Simulation summary

the gas-phase dissociative ionization e⁻ + ZnEt(NH2) → ZnEt + NH2⁺ + 2 e⁻ was studied in PBE0-D3(BJ)//ωB97X-D3(BJ) (remark: not checked against measurements), where its thermochemical threshold energy at 0 K equals 14.52 eV.
Within PBEsol ΔSCF on r2SCAN+rVV10 geometries, a C atom (in C8H10O2Ru; bonded to 2 H, C and Ru; one of 2 alike) of the adsorbed product of the step Ru(dmbd)(CO)3 → Ru(dmbd)(CO)2* + CO* (dmbd = 2,3-dimethylbutadiene) on adsorbate-free Ta(110) (adsorption density 0.81 nm⁻²) (remark: not checked against measurements; the product may have lower forms) is found to have a core-level C 1s binding-energy shift (relative to C bonded to 2 H, C and Ru in gaseous Ru(dmbd)(CO)3, after adding the adsorbate-free surface's work function) of -1.33 eV.
Within r2SCAN+rVV10, the band of the bend of OH bonded to two Hf (the lower in wavenumber of 2 such; 2 modes per cell) at the reacting site before the step O-H* + WF6 → O-WF5* + HF on hydroxylated (-111) face of monoclinic-phase HfO$_2$ with singly coordinated OH at 2.3 nm⁻² and bridging OH at 2.3 nm⁻² (cell covering 1.3 square nanometres) (remark: such values missed their lab check in r2SCAN+rVV10) is found to have a harmonic wavenumber (intensity-weighted mean) of 936 cm-1 and a harmonic wavenumber with D in place of H of 679 cm-1.
Within TASK on r2SCAN geometries, Si:Sb (Fd-3m, [Sb] = 7.7×10²⁰ cm⁻³, 1.56% of Si sites) (periodically repeated neutral dopants, lattice constants fixed at the undoped r2SCAN values, no SOC) (remark: not checked against measurements) is found to have a dopant scattering potential for electrons (rms matrix element times cell volume, between states 0.58 Å⁻¹ apart and 0.04 eV from the band edge) of 15 eV Å³.
Within DD-PBE0 on HSE06 geometries, a substitutional germanium atom neighboring a chromium interstitial defect in silicon (charge +1, spin 5/2, about C2v symmetry, nucleus: Cr with 9 Si at 2.47 to 2.76 Å and 1 Ge at 2.78 Å, part of the defect and with the most spin) (remark: transition-metal guests' couplings missed their lab check; the orbital term is left out, and may be large) is found to have an isotropic ⁵³Cr hyperfine coupling a of 15.4 MHz and an axial ⁵³Cr hyperfine coupling b (A∥ = a + 2b) of -0.07 MHz.
Si$_2$H$_6$(a) → SiH$_3$SiH$_2$(a) + H(a) on the Si-terminated (10-12) face of TaSi$_2$ was studied in harmonic transition-state theory on r2SCAN+rVV10//rev-vdW-DF2 (remark: the same calculation in rev-vdW-DF2 missed its lab check on barriers; an adsorbate has partly split; it probably has a faster way to split; the saddle is mainly another motion than the bond's breaking; further bonds break past the saddle), where its log10 of the forward rate constant in s⁻¹ (200 °C) equals 11.8, its log10 of the forward rate constant in s⁻¹ (300 °C) equals 12.2 and its log10 of the forward rate constant in s⁻¹ (400 °C) equals 12.4.
the gas-phase reaction SnMe3(iBu) → SnHMe3 + Me2C=CH2 was studied in CCSD(T)//PBE0-D3(BJ) (remark: not checked against measurements), where its activation enthalpy at 298 K (one step) equals 299.3 kJ/mol.
bulk ZnO (P63mc) in which titanium occupies 2.78% of the zinc positions (impurity density 1.2×10²¹ cm⁻³) (periodically repeated neutral dopants, lattice constants fixed at the undoped r2SCAN values, no SOC) was studied in TASK on r2SCAN geometries (remark: not checked against measurements; the band is ill-defined, so it's taken as rigid; dopant states pin the Fermi level, so the carrier count is an estimate), where its Fermi level above the conduction band edge equals 1.482 eV.
The reaction MoOF4 → MoF4* + O* at a full inhibitor layer of bis(dimethylamino)dimethylsilane (bound by SiMe2(NMe2)2 → SiC4H12N* + C2H6N*; 1.3 per nm²) on clean tungsten (110) surface (A = 1.48 nm², P = 10 Pa) was studied in transition-state theory on optB88-vdW//r2SCAN+rVV10 (remark: not checked against measurements; from a constrained structure, not a true saddle; the top may be a constrained point on the way into the layer; with estimated vibrations), where its Arrhenius activation energy of the reaction from the adsorbed state (400 °C) equals 0.26 eV, its log10 of the rate constant of the reaction from the adsorbed state in s⁻¹ (400 °C) equals 11.7, its log10 of the reverse rate constant in s⁻¹ (400 °C) equals 2.6 and its log10 of the reaction probability per collision (400 °C) equals 0.0.
Within r2SCAN+rVV10 on rev-vdW-DF2 geometries, an ordered monolayer of the phosphonic acid C4H11O3P (R-PO(OH)2 → RPO3H* + ½ H2, R = butyl) on bare Au(111) substrate (remark: this kind of calculation missed its lab check; without the herringbone reconstruction) is found to have a packing density with the lowest energy per molecule (out of 3.43, 3.92 and 4.58) of 4.58 molecules/nm².
the gas-phase dissociation RuF2(OH) → RuF2 + OH was studied in PBE0-D3(BJ)//ωB97X-D3(BJ) (remark: not checked against measurements), where its bond dissociation energy at 0 K equals 2.42 eV.
A surface Ru atom (bonded to 6 Al and 4 Ru, and to O of the adsorbate; 0.1 Å above the adsorbate-free surface's top heavy atom) beside intact adsorbed CO2 on clean RuAl(110) (adsorption density 1.00 nm⁻²) was studied in r2SCAN ΔSCF on r2SCAN+rVV10 geometries (remark: its lab check passed, but had no case like this), where its core-level Ru 3d5/2 binding-energy shift (relative to the substrate's own line) equals 0.20 eV, its initial-state part of the Ru 3d5/2 shift (relative to the substrate's own line) equals 0.34 eV and its final-state (screening) part of the Ru 3d5/2 shift (relative to the substrate's own line) equals -0.14 eV.
Within r2SCAN+rVV10//rev-vdW-DF2, the reaction RuCp2(g) + 10 NH3(g) → Ru(s) + 10 HCN(g) + 15 H2(g) (remark: this method missed its lab check, putting depositions too far uphill) is found to have an electronic reaction energy of 22.49 eV, a reaction free energy with each gas at 1 bar (200 °C) of 9.89 eV, a reaction free energy with each gas at 1 bar (300 °C) of 7.99 eV and a reaction free energy with each gas at 1 bar (400 °C) of 6.05 eV.
An ordered monolayer of the sulfonic acid C4H10O3S (R-SO3H → RSO3* + ½ H2, R = butyl) on bare Co(0001) substrate (packing density 3.81 molecules/nm², 1 per supercell) was studied in r2SCAN+rVV10 on rev-vdW-DF2 geometries (remark: not checked against measurements; uncertain by about 0.2 μB), where its change in the ferromagnetic slab's spin moment on coating equals 0.4 μB per molecule.
A tungsten interstitial defect in 4H-silicon carbide was studied in DD-RSH-CAM (remark: a lower state may be missing; spin-orbit coupling matters here, and is left out; less sure for a partly filled d or f shell; this method missed its lab check), where its transition level above valence band (+3/+2) equals 0.70 eV, its transition level below conduction band (+3/+2) equals 2.63 eV, its transition level above valence band (+2/+1) equals 1.30 eV, its transition level below conduction band (+2/+1) equals 2.03 eV, its transition level above valence band (+1/0) equals 2.06 eV and its transition level below conduction band (+1/0) equals 1.28 eV.
An In atom (neighbours O at 2.02, 2.07, 2.17, 2.22, 2.35 and 2.49 Å; nearest metal In at 3.09 Å; 2.64 Å from the defect) at interstitial H (charge +1; as a hydroxyl; nearest metals Ga at 2.4 Å, In at 2.6 Å, In at 2.9 Å, In at 2.9 Å and In at 3.1 Å) in amorphous InGaZnO_x (In/Ga/Zn molar ratio 3/2/1) was studied in LAK on r2SCAN geometries (remark: such values missed their lab check, which had only other elements; a learned potential made the glass; includes a lasting rearrangement of the glass; the sign means little, as η is near 1), where its quadrupole coupling C_Q of ¹¹⁵In equals 363 MHz and its field-gradient asymmetry η equals 0.97.